With r²SCAN, we obtain for an O atom (bonded to 2 In, 1 Ga and 1 Zn; 2.59 Å from the defect) at interstitial H (charge +1; as a hydroxyl; nearest metals Zn at 2.4 Å, Zn at 2.4 Å, Zn at 2.5 Å, Zn at 2.7 Å and Zn at 2.8 Å) in amorphous In-Ga-Zn oxide (In:Ga:Zn = 1:1:4) (remark: not checked against measurements; a learned potential made the glass; without the cell's charged background, about 0.2 eV higher per unit of positive charge; with the core hole its sign may differ) an O 1s BE shift (initial state only) vs. mean O BE of the defect-free film of -0.36 eV and an O 1s binding energy shift without final-state effects, relative to the same atom in the absence of the defect of -0.01 eV.
Calculations on an O atom (bonded to 1 In and 2 Ga; 2.67 Å from the defect) at an O vacancy (charge 0; the missing O was bonded to 1 In, 1 Ga and 1 Zn; nearest metals Zn at 1.7 Å, Ga at 1.7 Å, In at 2.5 Å, Ga at 2.6 Å and In at 2.9 Å) in InGaZnO<sub>4</sub> in the amorphous state with r²SCAN (remark: not checked against measurements; a learned potential made the glass; includes a lasting rearrangement of the glass; with the core hole its sign may differ) yield an O 1s BE shift (initial state only) vs. mean O BE of the defect-free film of 0.29 eV and an O 1s binding energy shift without final-state effects, relative to the same atom in the absence of the defect of 0.49 eV.
With r²SCAN, we obtain for an O atom (bonded to 2 In and 1 Zn; 2.86 Å from the defect) at an O vacancy (charge +2; the missing O was bonded to 4 In; nearest metals In at 2.1 Å, In at 2.3 Å, In at 2.6 Å, In at 2.7 Å and Zn at 3.0 Å) in a-In-Zn-O (cation ratio In:Zn = 1:1) (remark: not checked against measurements; a learned potential made the glass; includes a lasting rearrangement of the glass; without the cell's charged background, about 0.2 eV higher per unit of positive charge; with the core hole its sign may differ) an O 1s BE shift (initial state only) vs. mean O BE of the defect-free film of -0.56 eV and an O 1s binding energy shift without final-state effects, relative to the same atom in the absence of the defect of -0.08 eV.
With r²SCAN, we obtain for an O atom (bonded to 3 In and 1 Zn; 2.87 Å from the defect) at interstitial H (charge -1; as a hydroxyl; nearest metals In at 2.5 Å, Zn at 2.5 Å, In at 2.6 Å, In at 2.6 Å and Zn at 2.7 Å) in amorphous InGaZnO_x (In/Ga/Zn molar ratio 2/1/1) (remark: not checked against measurements; a learned potential made the glass; metals trap two of the electrons, and in HSE06 such forms are almost never as stable as charge +1; without the cell's charged background, about 0.2 eV higher per unit of positive charge; with the core hole its sign may differ) an O 1s BE shift (initial state only) vs. mean O BE of the defect-free film of 0.06 eV and an O 1s binding energy shift without final-state effects, relative to the same atom in the absence of the defect of 0.00 eV.
With r²SCAN, we obtain for an O atom (bonded to 1 In and 3 Zn; 3.25 Å from the defect) at an O vacancy (charge +2; the missing O was bonded to 1 In, 1 Ga and 2 Zn; nearest metals Zn at 1.8 Å, In at 2.3 Å, Zn at 2.5 Å, Zn at 3.0 Å and Ga at 3.1 Å) in amorphous InGaZnO_x (In/Ga/Zn molar ratio 1/1/2) (remark: not checked against measurements; a learned potential made the glass; includes a lasting rearrangement of the glass; without the cell's charged background, about 0.2 eV higher per unit of positive charge; with the core hole its sign may differ) an O 1s BE shift (initial state only) vs. mean O BE of the defect-free film of -0.04 eV and an O 1s binding energy shift without final-state effects, relative to the same atom in the absence of the defect of 0.14 eV.
Calculations on an O atom (bonded to 1 Ga and 3 Zn; 3.34 Å from the defect) at interstitial H (charge -1; as H on metal; nearest metals Zn at 1.7 Å, Zn at 1.9 Å, Ga at 2.4 Å, Ga at 3.2 Å and Zn at 3.3 Å) in amorphous Ga-Zn oxide (Ga:Zn = 1:1) with r²SCAN (remark: not checked against measurements; a learned potential made the glass; usually not the lowest form at this charge; without the cell's charged background, about 0.2 eV higher per unit of positive charge; with the core hole its sign may differ) yield an O 1s BE shift (initial state only) vs. mean O BE of the defect-free film of 0.37 eV and an O 1s binding energy shift without final-state effects, relative to the same atom in the absence of the defect of 0.02 eV.
Calculations on an O atom (bonded to 2 Ga and 1 Zn; 2.91 Å from the defect) at an O vacancy holding two H (charge +2; as one H on metal and a hydroxyl; the missing O was bonded to 3 Ga; nearest metals Ga at 1.8 Å, Ga at 2.4 Å, Ga at 2.8 Å, Ga at 2.9 Å and Ga at 3.1 Å) in amorphous InGaZnO_x (In/Ga/Zn molar ratio 1/4/1) with r²SCAN (remark: not checked against measurements; a learned potential made the glass; without the cell's charged background, about 0.2 eV higher per unit of positive charge; with the core hole its sign may differ) yield an O 1s BE shift (initial state only) vs. mean O BE of the defect-free film of 0.01 eV and an O 1s binding energy shift without final-state effects, relative to the same atom in the absence of the defect of -0.16 eV.
With r²SCAN, we obtain for an O atom (bonded to 1 Ga and 2 Zn; 3.01 Å from the defect) at an O vacancy (charge +2; the missing O was bonded to 1 Ga and 3 Zn; nearest metals Ga at 2.1 Å, Zn at 2.4 Å, Zn at 2.4 Å, Zn at 2.6 Å and Zn at 2.9 Å) in amorphous InGaZnO_x (In/Ga/Zn molar ratio 1/3/6) (remark: not checked against measurements; a learned potential made the glass; includes a lasting rearrangement of the glass; without the cell's charged background, about 0.2 eV higher per unit of positive charge; with the core hole its sign may differ) an O 1s BE shift (initial state only) vs. mean O BE of the defect-free film of 0.08 eV and an O 1s binding energy shift without final-state effects, relative to the same atom in the absence of the defect of 0.15 eV.
With PBEsol on HSE06 geometries, we obtain for the model's only O atom bonded to two La and two Si in the amorphous SiO2 in a stack of amorphous La2O3 on amorphous SiO2 (remark: atoms' shifts narrowly missed their lab check; one small model of the interface; includes this model's interface dipole) an O 1s binding energy shift in the initial-state approximation, relative to the average binding energy in the interior of the amorphous La<sub>2</sub>O<sub>3</sub> of 1.71 eV.
With r²SCAN, we obtain for an O atom (bonded to 1 In and 3 Zn; 2.71 Å from the defect) at an O vacancy holding two H (charge +2; as one H on metal and a hydroxyl; the missing O was bonded to 2 In and 2 Zn; nearest metals Zn at 1.8 Å, Zn at 2.3 Å, In at 2.5 Å, In at 2.6 Å and Zn at 2.8 Å) in a-In-Zn-O (cation ratio In:Zn = 1:3) (remark: not checked against measurements; a learned potential made the glass; without the cell's charged background, about 0.2 eV higher per unit of positive charge; with the core hole its sign may differ) an O 1s BE shift (initial state only) vs. mean O BE of the defect-free film of 0.20 eV and an O 1s binding energy shift without final-state effects, relative to the same atom in the absence of the defect of 0.07 eV.
Calculations on an O atom (bonded to 4 In; 3.72 Å from the defect) at an O vacancy (charge 0; the missing O was bonded to 3 In; nearest metals In at 1.8 Å, In at 2.3 Å, In at 2.3 Å, In at 3.1 Å and In at 3.6 Å) in amorphous InGaZnO_x (In/Ga/Zn molar ratio 10/1/1) with r²SCAN (remark: not checked against measurements; a learned potential made the glass; it may ionize in a larger cell; with the core hole its sign may differ) yield an O 1s BE shift (initial state only) vs. mean O BE of the defect-free film of 0.15 eV and an O 1s binding energy shift without final-state effects, relative to the same atom in the absence of the defect of -0.01 eV.
With r²SCAN, we obtain for an O atom (bonded to 4 In; 3.77 Å from the defect) at interstitial H (charge +1; as a hydroxyl; nearest metals In at 2.5 Å, In at 2.6 Å, In at 2.7 Å, In at 2.7 Å and In at 2.7 Å) in In<sub>2</sub>O<sub>3</sub> in the amorphous state (remark: not checked against measurements; a learned potential made the glass; without the cell's charged background, about 0.2 eV higher per unit of positive charge; with the core hole its sign may differ) an O 1s BE shift (initial state only) vs. mean O BE of the defect-free film of 0.35 eV and an O 1s binding energy shift without final-state effects, relative to the same atom in the absence of the defect of 0.36 eV.
With r²SCAN, we obtain for an O atom (bonded to 1 Ga and 3 Zn; to 1 Ga and 2 Zn without the defect; 2.72 Å from the defect) at an O vacancy holding one H (charge -1; as H on metal; the missing O was bonded to 1 Ga and 2 Zn; nearest metals Zn at 1.8 Å, Zn at 2.1 Å, Zn at 2.7 Å, Zn at 2.7 Å and Ga at 2.9 Å) in a-Ga-Zn-O (cation ratio Ga:Zn = 1:5) (remark: not checked against measurements; a learned potential made the glass; metals trap two of the electrons, and in HSE06 such forms are almost never as stable as charge +1; without the cell's charged background, about 0.2 eV higher per unit of positive charge; with the core hole its sign may differ) an O 1s BE shift (initial state only) vs. mean O BE of the defect-free film of -0.23 eV and an O 1s binding energy shift without final-state effects, relative to the same atom in the absence of the defect of 0.15 eV.
Calculations on an O atom (bonded to 1 In and 2 Ga; 2.97 Å from the defect) at interstitial H (charge +1; as a hydroxyl; nearest metals Ga at 2.4 Å, Ga at 2.5 Å, In at 2.5 Å, Ga at 2.8 Å and Ga at 2.9 Å) in a-In-Ga-O (cation ratio In:Ga = 1:5) with r²SCAN (remark: not checked against measurements; a learned potential made the glass; without the cell's charged background, about 0.2 eV higher per unit of positive charge; with the core hole its sign may differ) yield an O 1s BE shift (initial state only) vs. mean O BE of the defect-free film of 0.41 eV and an O 1s binding energy shift without final-state effects, relative to the same atom in the absence of the defect of 0.05 eV.
With r²SCAN, we obtain for an O atom (bonded to 3 In and 1 Zn; 3.02 Å from the defect) at an O vacancy (charge 0; the missing O was bonded to 2 In and 1 Ga; nearest metals Ga at 1.6 Å, In at 1.9 Å, In at 2.6 Å, In at 3.5 Å and In at 3.7 Å) in amorphous InGaZnO_x (In/Ga/Zn molar ratio 3/1/1) (remark: not checked against measurements; a learned potential made the glass; it may ionize in a larger cell; with the core hole its sign may differ) an O 1s BE shift (initial state only) vs. mean O BE of the defect-free film of -0.44 eV and an O 1s binding energy shift without final-state effects, relative to the same atom in the absence of the defect of -0.04 eV.
Calculations on an O atom (bonded to 2 In and 2 Zn; 2.97 Å from the defect) at interstitial H (charge -1; as H on metal; nearest metals Zn at 1.6 Å, In at 1.9 Å, In at 2.9 Å, Zn at 3.1 Å and In at 3.5 Å) in a-In-Zn-O (cation ratio In:Zn = 5:1) with r²SCAN (remark: not checked against measurements; a learned potential made the glass; usually not the lowest form at this charge; without the cell's charged background, about 0.2 eV higher per unit of positive charge; with the core hole its sign may differ) yield an O 1s BE shift (initial state only) vs. mean O BE of the defect-free film of 0.37 eV and an O 1s binding energy shift without final-state effects, relative to the same atom in the absence of the defect of 0.04 eV.